| compound | space group | functional | calculated bandgap energy [eV] |
|---|---|---|---|
| CsMnCr(CN)6 | #216 | r2SCAN | 1.2 |